Calculated properties

Q: What does binary-encounter-Bethe (BEB) theory on Hartree-Fock orbitals with an ωB97M-V threshold give for gaseous CrCl4 (name: chromium tetrachloride) (remark: not checked against measurements; its ionization threshold is unsure)?
A: The total electron-impact ionization cross section at 12 eV is 0.125 Å², the total electron-impact ionization cross section at 15 eV is 1.12 Å², the total electron-impact ionization cross section at 20 eV is 4.65 Å² and the total electron-impact ionization cross section at 30 eV is 9.38 Å².

Q: What does binary-encounter-Bethe (BEB) theory on G0W0 levels//ωB97X-D3(BJ) give for gaseous SiH3(OSiMe3) (name: (trimethylsiloxy)silane) (remark: not checked against measurements)?
A: The total electron-impact ionization cross section at 12 eV is 0.270 Å², the total electron-impact ionization cross section at 15 eV is 1.97 Å², the total electron-impact ionization cross section at 20 eV is 6.43 Å², the total electron-impact ionization cross section at 30 eV is 12.7 Å², the total electron-impact ionization cross section at 50 eV is 17.6 Å² and the total electron-impact ionization cross section at 70 eV is 18.5 Å².